[HSE06] ReNa2I3Br3, ultrathin sheet: maximum local spin moment = 2.663 Bohr magnetons
[PBE] BaCu2B2O6 (I4/mcm) (remark: not the ground state): maximum local spin moment = 0.577 Bohr magnetons